Simulation summary

We ran r2SCAN on monoclinic HfNiON [P2$_{1}$/m, monoclinic] and found that its average atomic basin volume of nickel from Bader analysis is 11.3 Å^3, its average atomic basin volume of hafnium from Bader analysis is 10.2 Å^3, its average atomic basin volume of oxygen from Bader analysis is 8.8 Å^3 and its average atomic basin volume of nitrogen from Bader analysis is 11.6 Å^3.
When orthorhombic V-W-Mo compound V$_{4}$W$_{3}$Mo [Pmmm, orthorhombic] is calculated with r2SCAN, the average atomic basin volume of vanadium from Bader analysis is 10.3 Å^3, the average atomic basin volume of tungsten from Bader analysis is 18.8 Å^3 and the average atomic basin volume of molybdenum from Bader analysis is 17.4 Å^3.
We ran r2SCAN on monoclinic strontium calcium molybdenum oxide (Sr$_{2}$CaMoO$_{6}$) [C2/m, monoclinic] and found that its average atomic basin volume of strontium from Bader analysis is 16.9 Å^3, its average atomic basin volume of calcium from Bader analysis is 10.9 Å^3, its average atomic basin volume of molybdenum from Bader analysis is 8.3 Å^3 and its average atomic basin volume of oxygen from Bader analysis is 14.2 Å^3.
When rhombohedral Sc-Hf-Cu compound Sc$_{3}$HfCu$_{4}$ [R$\bar{3}$m, rhombohedral] is calculated with r2SCAN, the average atomic basin volume of scandium from Bader analysis is 11.5 Å^3, the average atomic basin volume of hafnium from Bader analysis is 15.8 Å^3 and the average atomic basin volume of copper from Bader analysis is 21.2 Å^3.
We ran r2SCAN on vaterite-type YBO3 [C2/c] and found that its average atomic basin volume of yttrium from Bader analysis is 12.1 Å^3, its average atomic basin volume of boron from Bader analysis is 1.2 Å^3 and its average atomic basin volume of oxygen from Bader analysis is 13.7 Å^3.
When hexagonal Sr-Pd-Ag compound SrPd$_{2}$Ag$_{3}$ [P6/mmm, hexagonal] is calculated with r2SCAN, the average atomic basin volume of strontium from Bader analysis is 19.2 Å^3, the average atomic basin volume of palladium from Bader analysis is 20.4 Å^3 and the average atomic basin volume of silver from Bader analysis is 20.4 Å^3.
When Ba2Ga3Al5 [P-4m2] is calculated with r2SCAN, the average atomic basin volume of barium from Bader analysis is 26.3 Å^3, the average atomic basin volume of gallium from Bader analysis is 24.9 Å^3 and the average atomic basin volume of aluminum from Bader analysis is 20.5 Å^3.
When trigonal strontium calcium chloride (SrCa$_{2}$Cl$_{6}$) [P$\bar{3}$1m, trigonal] is calculated with r²SCAN+rVV10, the average atomic basin volume of strontium from Bader analysis is 19.3 Å^3, the average atomic basin volume of calcium from Bader analysis is 13.0 Å^3 and the average atomic basin volume of chlorine from Bader analysis is 35.4 Å^3.
When cubic lanthanum gold antimonide (La$_{3}$Au$_{3}$Sb$_{4}$) [I$\bar{4}$3d, cubic] is calculated with r²SCAN+rVV10, the average atomic basin volume of lanthanum from Bader analysis is 22.0 Å^3, the average atomic basin volume of gold from Bader analysis is 24.7 Å^3 and the average atomic basin volume of antimony from Bader analysis is 30.4 Å^3.
When monoclinic rubidium bismuth oxide (Rb$_{4}$Bi$_{2}$O$_{5}$) [Cm, monoclinic] is calculated with r2SCAN, the average atomic basin volume of rubidium from Bader analysis is 27.4 Å^3, the average atomic basin volume of bismuth from Bader analysis is 31.4 Å^3 and the average atomic basin volume of oxygen from Bader analysis is 19.7 Å^3.
When orthorhombic tantalum rhodium telluride (TaRhTe$_{4}$) [Pmn2$_{1}$, orthorhombic] is calculated with r²SCAN+rVV10, the average atomic basin volume of rhodium from Bader analysis is 17.1 Å^3, the average atomic basin volume of tantalum from Bader analysis is 15.1 Å^3 and the average atomic basin volume of tellurium from Bader analysis is 31.8 Å^3.
When O3-lithium titanium disulfide is calculated with r2SCAN, the average atomic basin volume of lithium from Bader analysis is 3.5 Å^3, the average atomic basin volume of titanium from Bader analysis is 9.5 Å^3 and the average atomic basin volume of sulfur from Bader analysis is 26.0 Å^3.